| Compound | Space group | Case | Method | Remark | Substitution energy [eV] |
|---|---|---|---|---|---|
| germanium disulphide | No. 122 | Be_Ge center, 1-in-10 replacement | AM05 | doubtful: it includes the strain energy of another functional's geometry | 1.54 |